Simulation summary

- hafnium scandium nitride Hf₂ScN (space group P6₃/mmc, no. 194), +2.4% uniaxial strain along [11-20]: PET-OMAD-S (machine-learned potential) volume 17.4 Å³ per atom
- Rb2Li3I5 (space group C2/m): PET-MAD-S 1.6 (machine-learned potential) volume 36.3 Å³ per atom
- ordered AlP₀.₆As₀.₄ (space group Imm2, no. 44): PBEsol volume 21.4 Å³ per atom
- CdZnS2 (space group P3m1): PET-MAD-S 1.6 (machine-learned potential) volume 22.4 Å³ per atom